Calculated properties

formula  space group  method  remark  formation energy [eV/atom]  experiment
aluminum arsenide  P4₂/mnm  HSE06  doubtful: it includes the strain energy of another functional's geometry  -0.57  AlAs (F-43m): formation enthalpy = -29 kcal/mol
BaTiP₂O₈  P3̄m1  LDA  -  -3.01  -
Cu₂InAlTe₂Se₂  P1  r²SCAN  -  -0.51  -
Ru₄NiPd₃P₄  P4̄3m  r2SCAN+rVV10  -  -0.51  -